{"formula": "interstitial molecular O2 in amorphous InGaZnO4 quenched at 3 K/ps", "case": "site bordering a void, geometry at charge 0: spin-triplet O2, both O atoms without metal bonds", "xc": "HSE06 (relaxed in HSE06)", "remark": "a learned potential made the glass; not checked against measurements, and a related check on crystals missed; one site in one model", "transition level (0/−2) below E_c [eV]": 0.31, "acceptor level (0/−1) below E_c [eV]": 0.46, "double acceptor level (−1/−2) below E_c [eV]": 0.16}